{"compound": "alpha-quartz germanium(IV) oxide", "system": "interstitial Zr (Zrᵢ) diffusion, path: the lowest for long-range travel along one line, charge +4", "method": "r2SCAN meta-GGA", "remark": "a rival form or path lies close; not checked against measurements", "migration barrier at a hydrostatic volume change of -1.5% [eV]": 0.930, "migration barrier at a hydrostatic volume change of +1.5% [eV]": 0.899, "migration barrier at -2% biaxial strain in the (001) plane [eV]": 1.012, "migration barrier at +2% biaxial strain in the (001) plane [eV]": 0.798, "migration barrier at -1% strain under uniaxial stress along [100] in the most favourable orientation [eV]": 0.910, "migration barrier at +1% strain under uniaxial stress along [100] in the most favourable orientation [eV]": 0.888}